DFT results

Crystal & Space group & Theory & Formation energy [eV atom⁻¹] \\
\hline
Zr4Pt2CN & P-3m1 & OFR2 & -1.1 \\